1. hydroxylated anatase TiO2(001), with 4.7 terminal OH per nm², C atom (in C4H12N, which has no bond to the surface; bonded to 2 H and 2 C; one of 2 alike) of reacted BuNH2 (turned into C4H12N (with H from the slab, with no bond to the surface)), coverage 0.78 per nm²: r2SCAN ΔSCF on r2SCAN+rVV10 geometries (remark: not checked against measurements; the real surface's full reconstruction is left out; other products may be lower) core-level C 1s binding-energy shift (relative to C bonded to 2 H and 2 C in gaseous BuNH2, a mean over 2 such atoms) 0.13 eV, initial-state part of the C 1s shift (relative to C bonded to 2 H and 2 C in gaseous BuNH2, a mean over 2 such atoms) 1.10 eV, final-state (screening) part of the C 1s shift (relative to C bonded to 2 H and 2 C in gaseous BuNH2, a mean over 2 such atoms) -0.97 eV
2. MgO (Fm-3m), Li on Mg's site next to Li on Mg's site, in its lowest form at each charge: HSE06 (remark: the supercell may bias an open shell's anisotropy; not checked against measurements) formation enthalpy change ΔH_f of the defect (q = -1, E_F = E_VBM) at -1.5% hydrostatic volumetric strain 8 meV, formation enthalpy change ΔH_f of the defect (q = -1, E_F = E_VBM) at +1.5% hydrostatic volumetric strain -16 meV, strain-induced change in formation energy of the defect in charge state -1 with the Fermi level at the valence band maximum, most favourable orientation, (001) biaxial strain of -2% -72 meV, strain-induced change in formation energy of the defect in charge state -1 with the Fermi level at the valence band maximum, most favourable orientation, (001) biaxial strain of +2% -96 meV, change in defect formation energy at -1% strain under uniaxial stress along [110] for charge state -1, most favorable orientation, Fermi level at the VBM -65 meV, change in defect formation energy at +1% strain under uniaxial stress along [110] for charge state -1, most favorable orientation, Fermi level at the VBM -85 meV
3. the aqueous cleavage of the Ta-O bond of TaO(OH)2-OTaO(OH)2 (a cluster model of Ta2O5) by HF, 4 further explicit waters, etchant at 1 mol/L, a path on which the metal first binds the new group: PBE0-D3(BJ)/SMD//B3LYP-D4 (remark: this method missed its lab check; the vibrations don't confirm a saddle; the metal has fewer neighbors than in many solids, so may react far more easily than its film; the metal may hold too few waters; ωB97M-V's barriers on metals are below measured ones; forms with a further bridge, which can be much lower, were left out) effective activation Gibbs energy at 25 °C (maximum rise above the lowest preceding minimum, reactants included) 60.4 kJ/mol, log10 of the Eyring rate constant per bond (s⁻¹) at 25 °C and 1 M etchant 2.2
4. bare Ru(10-10), ordered monolayer of the phosphonic acid C4H11O3P (R-PO(OH)2 → RPO3H* + ½ H2, R = butyl), 3.49 molecules per nm², 2 per cell: r2SCAN+rVV10 on rev-vdW-DF2 geometries (remark: this kind of calculation missed its lab check; such changes were mostly too negative) work function change upon coating -1.32 eV
5. an In vacancy near the interface of Al2O3 on As-terminated In0.5Ga0.5As(001), 8.4 Å into the In0.5Ga0.5As from interface 2, the lower As-terminated (001) face of In0.5Ga0.5As against Al2O3, at a site bonded to 4 As: r2SCAN (remark: one site in one model; one charge is only metastable; the same calculation in HSE06 missed its lab check) (-2/-3) charge transition level above the VBM of In0.5Ga0.5As 0.41 eV
6. hydroxylated monoclinic HfO2 (-111) facet with 2.3 terminal OH and 2.3 μ-OH groups per nm², N atom (in C12H30N4W; bonded to C and W, and to Hf of the surface) of reacted W(NtBu)2(NMe2)2 (turned into C12H31N4OW (with OH from the slab, on Hf and O)), adsorbed at an areal density of 0.57/nm²: PBEsol ΔSCF on r2SCAN+rVV10 geometries (remark: its lab check passed, but had no case like this; other products may be lower) N 1s core ionization energy (relative to the vacuum level of the surface with no adsorbate, calibrated using one experimental peak) 401.97 eV
7. hafnon (HfSiO4), pair made of a substitutional Ti impurity at the Hf site and a substitutional N impurity at the O site, ground-state structure at each charge state q: r2SCAN (remark: not checked against measurements) defect relaxation volume for q = 0 -4.0 Å^3
8. fluorine substituting for oxygen in amorphous indium gallium zinc oxide (In:Ga:Zn = 5:1:3), threefold O site in the pristine host, with Zn at 1.99 Å and In at 2.05 and 2.09 Å: DD-PBE0 (remark: a learned potential made the glass; not checked against measurements; one site in one model) Fermi level, counted upwards from the conduction band minimum, at which the ion takes two electrons and parts into a neutral O vacancy and a distant ion (charge +1) 0.17 eV
9. cleavage of the Si-N bond in Si(NH2)(OH)2-NH2 (Si3N4 cluster model) by aqueous F⁻ in the presence of NH4⁺, 1 M pre-complexed etchant, +3 explicit H2O, associative route: ωB97M-V/SMD//B3LYP-D4 (remark: this method missed its lab check; the change with temperature is unreliable; ωB97M-V's Si-N barriers are far below those from measured etch rates) effective activation Gibbs energy at 80 °C (maximum rise above the lowest preceding minimum, reactants included) 51.7 kJ/mol, lg(k/s⁻¹) per bond from Eyring theory at 80 °C and c(preassociated etchant) = 1 mol/L 5.2
10. BAs (F-43m, no. 216), [111] compression with full transverse and shear relaxation: r2SCAN lowest vibrational frequency of a small supercell strained 22% in compression (rigid translations removed, imaginary shown as negative) 3.99 THz
11. CH3CCHC(CH2)O* → CH3CCHCCH2* + O* on Al/Cu-terminated θ-CuAl2(101): harmonic transition-state theory on rev-vdW-DF2 (remark: this method missed its lab check on barriers) log10 k_fwd (s⁻¹) at 200 °C 8.9, log10 k_fwd (s⁻¹) at 300 °C 9.6, log10 k_fwd (s⁻¹) at 400 °C 10.2, log10 of the backward rate constant in site⁻¹ s⁻¹ at 300 °C and unit coverages 0.9
12. amorphous gallium-zinc oxide (1:2 Ga:Zn), H atom (neighbours Zn at 1.68 Å (which has 3 O), Zn at 1.70 Å (3 O); nearest O at 2.45 and 2.54 Å) at interstitial H (charge -1; as H on metal; nearest metals Zn at 1.7 Å, Zn at 1.7 Å, Zn at 2.6 Å, Ga at 2.7 Å and Zn at 2.7 Å): LAK on r2SCAN geometries (remark: such values missed their lab check, which had only other elements; a learned potential made the glass; usually not the lowest form at this charge) C_Q (e²qQ/h) of ²H -0.040 MHz, electric-field-gradient (EFG) asymmetry η 0.73
13. gaseous TaPhF4, name: tetrafluoro(phenyl)tantalum: G0W0@ωB97X-D3(BJ)//ωB97X-D3(BJ) (remark: not checked against measurements) ionization energy of occupied level 13, counted from the highest, degenerate levels grouped 15.7 eV, ionization energy of occupied level 14, counted from the highest, degenerate levels grouped 16.1 eV, ionization energy of occupied level 15, counted from the highest, degenerate levels grouped 16.3 eV, ionization energy of occupied level 16, counted from the highest, degenerate levels grouped 16.4 eV, ionization energy of occupied level 17, counted from the highest, degenerate levels grouped 16.9 eV, ionization energy of occupied level 18, counted from the highest, degenerate levels grouped 17.0 eV
14. initially bare CoSi2(111), ending in a Si-Co-Si trilayer, after adsorbing 3.6 Br per nm², removal of one surface atom as Co(g), 1.10 nm² cell: r2SCAN+rVV10 (remark: not checked against measurements; an upper bound) E_rem, lowest value among the sites found, any ligands sourced from the surface 6.13 eV
15. single Au atom adsorbed on Hf(0001): PBEsol shortest distance to an Hf atom at the most stable adsorption site 2.72 angstrom, adatom z coordinate at its ground-state site, with the clean surface's topmost atom at z = 0 1.98 angstrom, abs(m_s) of the adatom from Hirshfeld partitioning, lowest-energy adsorption site 0.00 Bohr magnetons, energy in the hcp hollow less that in the fcc hollow 0.133 eV
16. the aqueous conversion of [Sc(C6H6O7)(H2O)4]⁺ (pentagonal bipyramidal, singlet, ligand bound by 1 alcohol OH and 2 carboxyl O, protonated at carboxyl O and coordinated alcohol O) to [Sc(C6H6O7)(H2O)5]⁺ (square antiprismatic, singlet, ligand bound by 1 alcohol OH and 2 carboxyl O, protonated at carboxyl O and coordinated alcohol O), balanced by liquid water; ligand, in any protonation state: citrate: ωB97M-V/SMD//B3LYP-D4 with 12 explicit outer waters and a learned potential's vibrations (remark: not checked against measurements; unsure by about 10 kJ/mol) ΔG⦵ at 25 °C 20.0 kJ/mol
17. bare amorphous Al2O3 substrate, C atom (in C2H5O; bonded to 2 H, O and C) of reacted EtOH (split into C2H5O (on Al) and H (on O)), adsorbed at an areal density of 0.90/nm²: r2SCAN ΔSCF on r2SCAN+rVV10 geometries (remark: one small patch, and a learned potential made the glass; other products may be lower) C 1s core ionization energy (relative to the vacuum level of the surface with no adsorbate, calibrated using one experimental peak) 291.78 eV
18. Si3Ge (P-4m2) with a substitutional Ti concentration of 7.5×10²⁰/cm³ (2.08% of Si lattice sites), ordered alloy, periodic array of neutral dopants, site beside 2 Si and 2 Ge, at the undoped r2SCAN lattice, no spin-orbit coupling: r2SCAN (remark: not checked against measurements) energy of the electron valley a fraction 0.33 from Γ toward Z, referenced to the CBM, undoped host 0.189 eV
19. Ni2Si (Pnma, no. 62), interstitial B, most favorable position, B surrounded by 5 Ni and 3 Si atoms, supplied by B2H6 decomposition with H2 evolution: r2SCAN (remark: not checked against measurements) heat of solution without zero-point correction 2.27 eV, ZPE-corrected solution energy 1.95 eV
20. Ga vacancy with added 2 H near the interface of Al2O3 on GaN(0001), distance from interface 1 0.8 Å, within GaN, (0001) Ga-face in contact with Al2O3: HISS (remark: one site in one model; a broken-symmetry spin state; not checked against measurements) E_b relative to 2 free H atoms (positive if bound), at fixed charge q = 0 9.65 eV
21. α-cristobalite SiO2(101) slab terminated by 2.4 Me3SiO and 2.4 OH groups per nm² of surface, surface C atom (bonded to 3 H, and to Si of the adsorbate; 1.1 Å below the adsorbate-free surface's top heavy atom) beside reacted SiCl2 (turned into CH3Cl2Si (with CH3 from the slab, on Si)), adsorbed at an areal density of 0.61/nm²: PBEsol ΔSCF on r2SCAN+rVV10 geometries (remark: its lab check passed, but had no case like this; one of several forms of this termination; other products may be lower) C 1s core ionization energy (relative to the vacuum level of the surface with no adsorbate, calibrated using one experimental peak) 288.97 eV
22. GaP (F-43m, no. 216), S substituting for P at the P-core Lomer edge dislocation, Burgers vector 1/2⟨110⟩, line along ⟨110⟩, glide plane (001), core structure: 5/7 ring, one defect per 15.4 Å of line: dielectric-dependent r2SCAN hybrid on r2SCAN geometries (remark: the same calculation in r2SCAN missed its lab check in Si; may be much too strong, as the cell's other dislocations add to the shear; includes the potential of a charged line, which depends on the cell; the crystal between the cell's cores is strongly sheared) defect–dislocation binding energy for q = +1, positive for attraction 0.09 eV
23. MoP (P-6m2, no. 187), vanadium diffusing interstitially: PBEsol on r2SCAN geometries (remark: not checked against measurements) activation energy for migration in the [001] direction 0.88 eV, 3D migration barrier 1.46 eV, transition-state solution energy of V, highest saddle, vs. elemental bulk V 6.01 eV
24. monolayer MgCl2 on monolayer HfS2 (parallel, AbC AbC stacking), stacking listed bottom to top, anions in uppercase, layers strained to a common in-plane lattice constant: HSE06 on r2SCAN+rVV10 geometries (remark: not checked against measurements) calculated E_gap 2.07 eV